Simulation summary

formula; space group; system; functional; ratio of the best axis's peak power factor with holes at 300 K by AMSET to the worst axis's at that doping; peak figure of merit with holes at 300 K for an assumed lattice; holes' deformation potential [eV]; electronic permittivity, as AMSET was given it
CdSb₂; I4₁22, #98; temperature: 300, carriers: holes, doping: 19; r2SCAN; 1.9; 0.47; 1.0; 18.4